{"formula": "gas-phase dissociation TeH(tBu)⁻ (in loosely held pieces) → TeH + tBu⁻", "xc": "ωB97M-V//ωB97X-D3(BJ)", "remark": "not checked against measurements", "ΔE_diss(0 K) [eV]": 2.33}
{"formula": "CuH⁻ + Cl dissociation channel of isolated CuHCl⁻", "xc": "ωB97M-V//ωB97X-D3(BJ)", "remark": "not checked against measurements; the double hybrid and the other functionals disagree", "ΔE_diss(0 K) [eV]": 5.60}
{"formula": "gas-phase dissociation VO(OMe)⁻ → VO⁻ + OCH3", "xc": "ωB97M-V//ωB97X-D3(BJ)", "remark": "not checked against measurements", "ΔE_diss(0 K) [eV]": 4.09}
{"formula": "gas-phase dissociation WO2Et2⁺ (rearranged) → WO2Et⁺ + C2H5", "xc": "ωB97M-V//ωB97X-D3(BJ)", "remark": "not checked against measurements", "ΔE_diss(0 K) [eV]": 2.03}
{"formula": "the gas-phase dissociation Me2S2⁺ → CH3SSCH2 + H⁺", "case": "parent molecule: dimethyl disulfide", "xc": "ωB97M-V//ωB97X-D3(BJ)", "remark": "not checked against measurements", "ΔE_diss(0 K) [eV]": 9.50}
{"formula": "unimolecular decomposition of the isolated W(CO)3(PH3) cation to W(CO)3 + PH3⁺", "xc": "ωB97M-V//ωB97X-D3(BJ)", "remark": "not checked against measurements; far from the other functionals", "ΔE_diss(0 K) [eV]": 4.13}
{"formula": "the gas-phase dissociation CuCp(CO)⁻ → CuCp⁻ + CO", "xc": "ωB97M-V//ωB97X-D3(BJ)", "remark": "not checked against measurements; a structure keeps a stray imaginary mode; the ion is at best metastable", "ΔE_diss(0 K) [eV]": 0.90}
{"formula": "the gas-phase dissociation CrOF4⁺ (rearranged) → CrOF3⁺ + F", "xc": "ωB97M-V//ωB97X-D3(BJ)", "remark": "not checked against measurements; the double hybrid and the other functionals disagree; spin-contaminated", "ΔE_diss(0 K) [eV]": 0.64}